Within r²SCAN, MoN on top of AlAs(110) is found to have an interface energy of 0.40 J/m². Within HSE06, RbLiBiF6 (P-31c) is found to have a calculated least direct gap of 1.60 eV and a calculated band gap with spin-orbit coupling of 1.47 eV. Within r²SCAN, KFeIrP2 (I-4m2) is found to have a field gradient Vzz (Fe) of 0.55 ×10²¹ V/m² and a field gradient's asymmetry (Fe) of 0.27. LaAu4Sb (F-43m) was studied in r²SCAN, where its field gradient Vzz (Au) equals -22.8 ×10²¹ V/m², its field gradient's asymmetry (Au) equals 0.00, its quadrupole coupling size (Au) equals 301 MHz and its highest NQR line (Au) equals 151 MHz. Within r2SCAN with spin–orbit coupling, Sr3V(BO3)3 (R-3) is found to have a magnetic anisotropy constant of -0.11 MJ/m³ and a magnetic anisotropy energy of -0.13 meV per magnetic atom. Within HSE06, a vacancy on the Se sublattice (V_Se) in Sb2TeSe2 (R-3m) (remark: further charges may be stable) is found to have a transition level above valence band (+2/0) of 0.52 eV and a transition level below conduction band (+2/0) of 0.21 eV. The 197Au Mössbauer spectrum of CuAuAl2Se4 (I-42m) was studied in r²SCAN, where its quadrupole splitting (Au) equals -0.58 mm/s, its field gradient Vzz (Au) equals -5.51 ×10²¹ V/m² and its field gradient's asymmetry (Au) equals 0.00. Within r2SCAN with HSE06 band edges, Al on Hf's site in HfGe2O6 (C2/c) (in the growth that favours it most) is found to have a formation energy with Fermi level in mid gap of 0.88 eV. Zr4RuPd (Cmmm) was studied in r²SCAN, where its electrons outside the atoms per formula unit equals 0.35. Within HSE06, a Sb self-interstitial (Sb_i) in GST124 (R3m) is found to have a transition level above valence band (+3/+1) of 0.28 eV and a transition level below conduction band (+3/+1) of 0.12 eV. Within r2SCAN+rVV10, BaIrSb2 (R-3m) is found to have a field gradient Vzz (Ir) of 6.67 ×10²¹ V/m² and a field gradient's asymmetry (Ir) of 0.00. Y10Os2Br15 (P-1) was studied in r2SCAN+rVV10, where its mean Bader charge (Y) equals 1.75 e, its mean Bader charge (Os) equals -2.97 e and its mean Bader charge (Br) equals -0.77 e.